Simulation summary

| Formula | System | Theory | Remark | Zn 2p3/2 chemical shift referenced to the substrate's own Zn 2p3/2 line [eV] |
|---|---|---|---|---|
| hydroxyl-covered wurtzite-type ZnO(0001) bearing 5.6 bridge-bonded OH groups per square nanometer | surface Zn atom (bonded to 3 O, and to F of the adsorbate; 1.4 Å below the adsorbate-free surface's top heavy atom; one of 2 alike) beside reacted NF3 (split into NO (with O from the slab, on O) and 3 × F (on Zn)), θ = 0.92 nm⁻² | HSE06 ΔSCF on r2SCAN+rVV10 geometries | its lab check passed, but had no case like this; the slab has an unscreened polarization field; the slab's own field lowers the top's lines by roughly 0.2 eV against the substrate's; other products may be lower | 0.42 |